Computed values

Formula, Symmetry, Functional, Remark, Net magnetic moment [μB per atom]
Sr6As7N, P1, r2SCAN+rVV10, -, 0.00
KSr3Ir2Ta2O12, Pn-3, DFT-r2SCAN, -, 0.05
AuInSe2, R-3m, DFT-HSE06, -, 0.00
CrNbO, P4/nmm, DFT-r2SCAN, -, 0.00
La4NiAl, F-43m, DFT-r2SCAN, -, 0.15
Yb2PaN3, C2/m, DFT-r2SCAN, the magnetic order is undecided, 0.03
Y2GaSn, P21/m, DFT-PBEsol, -, 0.00
CuZn23Mo7TcN32, P1, r2SCANh, -, 0.00
PbZr2SnSe2S4, Pmn21, r2SCAN+rVV10, -, 0.00
Ga2C4H12Te2IBr, P1, DFT-r2SCAN, -, 0.00
ZrNbGa4, C2/m, DFT-r2SCAN, -, 0.00
WSeS, P63mc, HSE06+D3, -, 0.00
CoTe, P63/mmc, DFT-r2SCAN, -, 0.00
Cs4TiO4, I-4, DFT-r2SCAN, -, 0.00
PtZn2Ga, P4/mmm, r2SCAN+rVV10, -, 0.00
La5Se2S5, C2/m, DFT-r2SCAN, -, 0.00
Zr2CO, C2/c, DFT-r2SCAN, -, 0.00
BaHg2ZnTe4, I-42m, r2SCAN+rVV10, -, 0.00
KTl2In3Se6, C2/m, r2SCAN+rVV10, -, 0.00
Cd2Fe(BF4)2F6, P-1, HSEsol, the magnetic order is undecided, 0.21
In2Ti2Mo2N3, R-3m, DFT-r2SCAN, -, 0.00
SrPd, Pm-3m, DFT-r2SCAN, -, 0.00
K2BaHfW2O9, P3m1, DFT-r2SCAN, -, 0.00
HfCoGe, Pnma, DFT-r2SCAN, -, 0.31
SrH2S4, P-1, rev-vdW-DF2, -, 0.00
ScHfW3C5, Pmn21, DFT-r2SCAN, -, 0.00
Al7Cr8Sb8PoO48, Cmm2, r2SCAN+U, the magnetic order is undecided, 0.24
melanothallite (Cu2OCl2), -, DFT-r2SCAN, -, 0.00
La4Ti3O12, R-3, r2SCANh, -, 0.00
Be2InAsTe2, Cmc21, r2SCAN+rVV10, -, 0.00
Ho3CuSiSe7, P63, DFT-r2SCAN, 4f moments left out, 0.00
Na3As, P63cm, r2SCAN+rVV10, -, 0.00